DFT results

PET-MAD-S 1.6 (machine-learned potential) run on tetragonal Cs₅AgBr₄ (space group I4/mmm) finished: lowest Γ-point phonon frequency excluding acoustic modes (imaginary reported as negative) = 14.21 1/cm
r²SCAN run on orthorhombic Rb₂MgO₂ (space group Ibam) finished: lowest Γ-point phonon frequency excluding acoustic modes (imaginary reported as negative) = 51.90 1/cm, average electronic part of the relative permittivity = 2.937, n_∞ (orientational average) = 1.714
PET-OMat-S (machine-learned potential) run on tetragonal ordered In₀.₅Al₀.₅Te (space group I4/mcm) finished: lowest Γ-point phonon frequency excluding acoustic modes (imaginary reported as negative) = -25.82 1/cm
PBEsol run on tetragonal scheelite BiVO4 (space group I41/a), +1% uniaxial strain along [001] finished: lowest Γ-point phonon frequency excluding acoustic modes (imaginary reported as negative) = 67.36 1/cm, average electronic part of the relative permittivity = 7.152, n_∞ (orientational average) = 2.674, optical anisotropy Δn (n_e − n_o) = -0.225; vs measured: unstrained BiVO4 (phase not stated): refractive index = 2.45 (at 670 nm, mean index)
GFN1-xTB (tight binding) run on tetragonal Be₄CdTe₅ (space group I4̄m2), -1.6% strain applied along the [001] axis finished: lowest Γ-point phonon frequency excluding acoustic modes (imaginary reported as negative) = 46.91 1/cm
r²SCAN run on orthorhombic CaLaNi₂Si₄ (space group Amm2), under 2 GPa finished: lowest Γ-point phonon frequency excluding acoustic modes (imaginary reported as negative) = 117.2 1/cm
HSE06 run on rhombohedral thallium arsenic selenide (Tl₃AsSe₃) (space group R3m), under 1 GPa finished: lowest Γ-point phonon frequency excluding acoustic modes (imaginary reported as negative) = 17.84 1/cm
PBEsol run on tetragonal CaCo₂SiSb (space group I4mm), -2.4% (001) biaxial strain finished: lowest Γ-point phonon frequency excluding acoustic modes (imaginary reported as negative) = 155.5 1/cm
Stillinger-Weber (force field) run on Cd3Zn3S2Te4 (space group Cm), +1% biaxial strain in the (001) plane finished: lowest Γ-point phonon frequency excluding acoustic modes (imaginary reported as negative) = 51.58 1/cm
PBEsol run on CuZn2GaTe4 (space group I-42m), +1.6% biaxial strain in the (100) plane, other dimensions held finished: lowest Γ-point phonon frequency excluding acoustic modes (imaginary reported as negative) = 57.01 1/cm
MACE-MPA-0+D3(BJ) (machine-learned potential) run on wolframite-type nickel molybdate, -3% (001) biaxial strain (remark: not the ground state) finished: lowest Γ-point phonon frequency excluding acoustic modes (imaginary reported as negative) = 89.42 1/cm
r²SCAN run on AlNbO4 (space group F-43m) finished: lowest Γ-point phonon frequency excluding acoustic modes (imaginary reported as negative) = 43.03 1/cm
optPBE-vdW run on orthorhombic ordered In₀.₇₅Al₀.₂₅ (space group Cmmm) finished: lowest Γ-point phonon frequency excluding acoustic modes (imaginary reported as negative) = -33.43 1/cm
PBEsol run on Al2S2Se (space group Cc) finished: lowest Γ-point phonon frequency excluding acoustic modes (imaginary reported as negative) = 67.15 1/cm, average electronic part of the relative permittivity = 5.419, n_∞ (orientational average) = 2.328
PBEsol run on orthorhombic LaTeCl (space group Pnma) finished: lowest Γ-point phonon frequency excluding acoustic modes (imaginary reported as negative) = 60.17 1/cm, orientation-averaged phonon thermal conductivity at 300 K = 2.689 W m-1 K-1, Tr(κ_L)/3 at 300 K with zero isotopic mass variance = 2.713 W m-1 K-1
BLYP run on cubic Nb₂VMo (space group Fm3̄m) finished: lowest Γ-point phonon frequency excluding acoustic modes (imaginary reported as negative) = 186.7 1/cm
LDA run on tetragonal vanadium digermanide (VGe₂) (space group I4/mmm) finished: lowest Γ-point phonon frequency excluding acoustic modes (imaginary reported as negative) = 174.9 1/cm
r²SCAN run on CsVS2 (space group C2/c) (remark: doubtful: the run may have ended in a false, metastable or unconverged electronic or spin state) finished: lowest Γ-point phonon frequency excluding acoustic modes (imaginary reported as negative) = -589.6 1/cm
PBEsol run on tetragonal K₂CaMgP₂ (space group P4̄m2) finished: lowest Γ-point phonon frequency excluding acoustic modes (imaginary reported as negative) = 82.75 1/cm, average electronic part of the relative permittivity = 5.918, orientation-averaged phonon thermal conductivity at 300 K = 1.966 W m-1 K-1, basal-plane (⊥ c) lattice thermal conductivity at T = 300 K = 2.241 W m-1 K-1, lattice thermal conductivity in the c direction at 300 K = 1.416 W m-1 K-1, Tr(κ_L)/3 at 300 K with zero isotopic mass variance = 1.979 W m-1 K-1
r²SCAN run on monoclinic Sr₂MgAlIn₂ (space group Cm), +2.25% strain applied along the [010] axis finished: lowest Γ-point phonon frequency excluding acoustic modes (imaginary reported as negative) = 65.54 1/cm
PET-OMat-S (machine-learned potential) run on Cu3Pt (space group R-3m) finished: lowest Γ-point phonon frequency excluding acoustic modes (imaginary reported as negative) = -45.13 1/cm
SevenNet-l3i5 (machine-learned potential) run on tetragonal Sc₂FeCuCo₄C₂ (space group I4/mmm) finished: lowest Γ-point phonon frequency excluding acoustic modes (imaginary reported as negative) = -117.6 1/cm
HSE06 run on tetragonal zinc indium selenide (ZnIn₂Se₄) (space group P4̄2m), -2% (001) biaxial strain finished: lowest Γ-point phonon frequency excluding acoustic modes (imaginary reported as negative) = 56.97 1/cm
r²SCAN run on monoclinic LuTaS₄ (space group C2/c), +1.5% strain applied along the [001] axis finished: lowest Γ-point phonon frequency excluding acoustic modes (imaginary reported as negative) = 69.75 1/cm